Simulation summary

Within r²SCAN, half-Heusler HfIrSb is found to have a ΔH_f of -1.07 eV atom⁻¹. Ca4Cu4SbAs3 (I4mm) was studied in HSE06, where its ΔH_f equals -0.83 eV atom⁻¹. Within r2SCAN+SOC, In3GaP2Sb2 (C2/m) is found to have a ΔH_f of -0.01 eV atom⁻¹. Tl3TaSe4 (thallium tantalum selenide) (I-43m) was studied in PET-OMat-S (machine-learned potential), where its ΔH_f equals -0.60 eV atom⁻¹. Within PBEsol, Ta2MoSi6 (C222) is found to have a ΔH_f of -0.56 eV atom⁻¹. K4Sr4AsPBi2 (I4mm) was studied in HSE06, where its ΔH_f equals -0.78 eV atom⁻¹. LaNi2B2C (I4/mmm) was studied in RPA@r2SCAN, where its ΔH_f equals -0.42 eV atom⁻¹. SbNTe (P21/c) was studied in HSE06+D3(BJ), where its ΔH_f equals 0.09 eV atom⁻¹.